Formula	Symmetry	System	Functional	Result
ordered Rb₀.₅K₀.₅HI₂	I222	-	HISS	lowest optical phonon at the zone centre (negative if imaginary) 24.96 cm⁻¹
ScMg3AlO6	R3m	-	MACE-MPA-0 (machine-learned potential)	lowest optical phonon at the zone centre (negative if imaginary) 82.79 cm⁻¹
zinc iridium sulfide ZnIr₂S₄	Fd3̄m	-	DFT (PBEsol)	lowest optical phonon at the zone centre (negative if imaginary) 107.9 cm⁻¹; birefringence (extraordinary less ordinary index) 0.000
BaSrAsI	R3m	(112̄0) biaxial strain, ε = -1.6%	HSE06 hybrid DFT	lowest optical phonon at the zone centre (negative if imaginary) 54.11 cm⁻¹
lithium aluminum selenide	I4̄2d	in the LiAlS₂ lattice	DFT (PBEsol)	lowest optical phonon at the zone centre (negative if imaginary) 53.12 cm⁻¹; mean electronic relative permittivity 5.413; long-wavelength refractive index (mean over directions) 2.326; birefringence (extraordinary less ordinary index) 0.026
VZn5	P2/m	on the lattice of ZrZn5	r2SCAN meta-GGA	lowest optical phonon at the zone centre (negative if imaginary) 91.78 cm⁻¹
WRu₄Al₃ intermetallic	P4/mmm	-	DFT (PBEsol)	lowest optical phonon at the zone centre (negative if imaginary) 129.2 cm⁻¹; resistivity from phonons at 300 K (in the basal plane) 9.744 μΩ cm; resistivity from phonons at 300 K (along c) 12.48 μΩ cm; electron-phonon coupling constant λ 0.176; electrons' mean free path at 300 K 18.95 nm
ZnPb₃S₃Se	R3m	-	r2SCAN meta-GGA	lowest optical phonon at the zone centre (negative if imaginary) -50.10 cm⁻¹
PbCO2Cl	C2/m	-	DFT (PBEsol)	lowest optical phonon at the zone centre (negative if imaginary) 35.46 cm⁻¹; mean electronic relative permittivity 4.744; long-wavelength refractive index (mean over directions) 2.178
In₄GaNAs₄	I4̄	-	r2SCAN meta-GGA	lowest optical phonon at the zone centre (negative if imaginary) 63.32 cm⁻¹
AgInGeO₄	I4̄	-	MACE-MPA-0 (machine-learned potential)	lowest optical phonon at the zone centre (negative if imaginary) 44.21 cm⁻¹
stannite Cu2ZnSiTe4	I-42m	+2.4% biaxial strain in the (100) plane	BEEF-vdW	lowest optical phonon at the zone centre (negative if imaginary) 48.16 cm⁻¹